## Bi4I4SSe3 (Pm, No. 6)
PBEsol results
remark: doubtful: the cell and its end members may not have kept one structure
formation energy referenced to the Pnma phases of BiSI and BiSeI: 1.532 meV/atom